{"formula": "ordered Ba2AsCl0.5I0.5", "sg": "P2/m", "case": "neutral interstitial As, calculated in a cell of 32 atoms", "xc": "HSE06", "theoretical E_LUMO − E_HOMO [eV]": 0.839, "M_tot per cell [μB]": 1, "highest spin magnetic moment among all atomic sites [μB]": 0.273}
{"formula": "SnHfZn4O8", "sg": "P2/m", "case": "N atom occupying an O lattice site (next to 2 Sn and 2 Zn), 1 of 16 replaced", "xc": "HSE06", "theoretical E_LUMO − E_HOMO [eV]": 2.058, "M_tot per cell [μB]": 1, "highest spin magnetic moment among all atomic sites [μB]": 0.667}
{"formula": "BiMnAsO5", "sg": "P-1", "case": "Cr atom occupying a Mn lattice site, 1 of 4 replaced", "xc": "GW (G0W0 from r2SCAN)", "theoretical E_LUMO − E_HOMO [eV]": 1.488}
{"formula": "PbZrO3", "sg": "Imma", "case": "Ga substituting for Pb, 1 in 8", "xc": "LC-ωPBE", "theoretical E_LUMO − E_HOMO [eV]": 6.795, "M_tot per cell [μB]": 1}
{"formula": "Ga2AsSb", "sg": "I-42d", "case": "Se substituting for As, 1 in 8", "xc": "PBEsol", "theoretical E_LUMO − E_HOMO [eV]": 0.000}
{"formula": "Ga3PSb2", "sg": "R3", "case": "neutral Sb vacancy defect (site 2 of 2), calculated in a cell of 24 atoms", "xc": "r2SCAN+D3(BJ)-ATM", "theoretical E_LUMO − E_HOMO [eV]": 0.000}
{"formula": "Ga5InSb6", "sg": "P3m1", "case": "neutral Ga vacancy defect (site 5 of 5), calculated in a cell of 36 atoms", "xc": "r2SCAN", "remark": "doubtful: the moment doesn't fit the electron count, so bands are partly filled on this k-mesh", "theoretical E_LUMO − E_HOMO [eV]": 0.000}
{"formula": "ordered Sn0.125Ge0.625Si0.25", "sg": "P3m1", "xc": "vdW-DF3-opt2", "theoretical E_LUMO − E_HOMO [eV]": 0.000}
{"formula": "Bi4Sc2Ba3", "sg": "C2/m", "case": "neutral Ba vacancy defect (3-fold site), calculated in a cell of 27 atoms", "xc": "PBEsol", "theoretical E_LUMO − E_HOMO [eV]": 0.000}
{"formula": "ordered Rb0.5K0.5SbS2", "sg": "C2", "case": "Ge atom occupying a Sb lattice site (site 2 of 2), 1 of 8 replaced", "xc": "r2SCAN", "theoretical E_LUMO − E_HOMO [eV]": 0.796}
{"formula": "VMgO3", "sg": "Cmcm", "case": "Si atom occupying a Mg lattice site, 1 of 6 replaced", "xc": "DD-PBE0", "theoretical E_LUMO − E_HOMO [eV]": 1.698, "M_tot per cell [μB]": 8, "highest spin magnetic moment among all atomic sites [μB]": 1.565}
{"formula": "orthorhombic InS", "sg": "Pnnm", "case": "Re atom occupying an In lattice site, 1 of 16 replaced", "xc": "PBEsol", "remark": "doubtful: the moment doesn't fit the electron count, so bands are partly filled on this k-mesh", "theoretical E_LUMO − E_HOMO [eV]": 0.000}
{"formula": "ordered In0.375Ga0.625Se0.75S0.25", "sg": "Pm", "case": "Zn atom occupying a Ga lattice site (site 4 of 5), 1 of 10 replaced", "xc": "rVV10", "theoretical E_LUMO − E_HOMO [eV]": 0.000}
{"formula": "Ag2GeSeTe2", "sg": "Cm", "case": "B atom occupying a Ge lattice site, 1 of 6 replaced", "xc": "LDA", "theoretical E_LUMO − E_HOMO [eV]": 0.000}
{"formula": "In5AlAs2Sb4", "sg": "P1", "case": "neutral As-on-Sb antisite (site 4 of 4), 36-atom cell", "xc": "r2SCAN+D3(BJ)", "theoretical E_LUMO − E_HOMO [eV]": 0.042}
{"formula": "ordered In0.25Ga0.5Al0.25Sb", "sg": "I-42m", "xc": "optB88-vdW", "theoretical E_LUMO − E_HOMO [eV]": 0.000}
{"formula": "VMo3Se4Te4", "sg": "P3m1", "xc": "rSCAN", "theoretical E_LUMO − E_HOMO [eV]": 0.043}
{"formula": "CdHg6Te7", "sg": "Cm", "case": "Se substituting for Te (site 6 of 7), 1 in 21", "xc": "HSEsol", "theoretical E_LUMO − E_HOMO [eV]": 0.070}
{"formula": "ordered Ga0.375Al0.625As0.375Sb0.625", "sg": "Cm", "case": "Ge atom occupying an As lattice site (site 1 of 3), 1 of 9 replaced", "xc": "PBEsol", "theoretical E_LUMO − E_HOMO [eV]": 0.000}
{"formula": "monoclinic TaBiBa2O6", "case": "Nb atom occupying a Bi lattice site, 1 of 4 replaced", "xc": "PBE0", "theoretical E_LUMO − E_HOMO [eV]": 2.010, "M_tot per cell [μB]": 2, "highest spin magnetic moment among all atomic sites [μB]": 1.396}
{"formula": "ordered In0.25Ga0.75Sb", "sg": "P3m1", "case": "neutral Sb vacancy defect (site 4 of 4), calculated in a cell of 32 atoms", "xc": "HSE06", "theoretical E_LUMO − E_HOMO [eV]": 0.000}
{"formula": "C3N", "sg": "Cmmm", "case": "S atom occupying a N lattice site, 25% S-doped", "xc": "HSE06+D3(BJ)", "remark": "doubtful: the moment doesn't fit the electron count, so bands are partly filled on this k-mesh", "theoretical E_LUMO − E_HOMO [eV]": 0.000, "M_tot per cell [μB]": 0.778, "highest spin magnetic moment among all atomic sites [μB]": 0.440}
{"formula": "Sr2HgPBi", "sg": "P-1", "case": "Sn atom occupying a Bi lattice site, 1 of 6 replaced", "xc": "HSE06", "theoretical E_LUMO − E_HOMO [eV]": 0.000}
{"formula": "ordered Mg0.5Cd0.5Se0.75Te0.25", "sg": "R3m", "case": "As atom occupying a Te lattice site, 1 of 4 replaced", "xc": "HSE06", "theoretical E_LUMO − E_HOMO [eV]": 0.000}